First-principles data

formula	system	method	result
GaP	Si_Ga, charge +1, Td symmetry, local vibrational mode: the only one, 3-fold degenerate	r²SCAN	harmonic wavenumber 456 cm-1; harmonic wavenumber (64-site cell, one k-point) 460 cm-1; harmonic wavenumber (³⁰Si in place of ²⁸Si at the defect's Si) 448 cm-1
GaN	Nb_Ga, charge state 0, S = 1, approximately C_3v symmetry	PBEsol on HSE06 geometries	net spin on all the Ga atoms 0.25 electrons; net spin on all the N atoms 0.41 electrons; net spin on all the Nb atoms 1.33 electrons